First-principles data

Hf2GeAsS4 in P-3m1 / DD-r2SCANH with spin-orbit coupling / excess of the least direct gap over the band gap by DD-r2SCANH: 0.71 eV
Na2CuAs in Cmcm / DD-r2SCANH with spin-orbit coupling / excess of the least direct gap over the band gap by DD-r2SCANH: 0.13 eV
ordered Mg0.8Zn0.2O in C2/m, No. 12 / DD-r2SCANH with spin-orbit coupling / excess of the least direct gap over the band gap by DD-r2SCANH: 0.33 eV
MoNaO3F in P2_1/m, No. 11 / DD-r2SCANH with spin-orbit coupling / excess of the least direct gap over the band gap by DD-r2SCANH: 0.08 eV
BiK2S2 in P2_1/c, No. 14 / DD-r2SCANH with spin-orbit coupling / excess of the least direct gap over the band gap by DD-r2SCANH: 0.00 eV
ordered Ge0.75Si0.25O2 in P-42_1m, No. 113 / DD-r2SCANH with spin-orbit coupling / excess of the least direct gap over the band gap by DD-r2SCANH: 0.00 eV
double perovskite MoCaSr2O6 / DD-r2SCANH with spin-orbit coupling / excess of the least direct gap over the band gap by DD-r2SCANH: 0.04 eV
Ba2ZrTiS6 in P21/c / DD-r2SCANH with spin-orbit coupling / excess of the least direct gap over the band gap by DD-r2SCANH: 0.00 eV
VTaO5 in P4/n, No. 85 / DD-r2SCANH with spin-orbit coupling / excess of the least direct gap over the band gap by DD-r2SCANH: 0.12 eV
AcTaO4 in Cmc21 / DD-r2SCANH with spin-orbit coupling / excess of the least direct gap over the band gap by DD-r2SCANH: 0.09 eV
Be3ZnSe4 in I-42m, No. 121 / DD-r2SCANH with spin-orbit coupling / excess of the least direct gap over the band gap by DD-r2SCANH: 0.00 eV
thallium tellurite (Tl2TeO3) in Pban, No. 50 / DD-r2SCANH with spin-orbit coupling / excess of the least direct gap over the band gap by DD-r2SCANH: 0.00 eV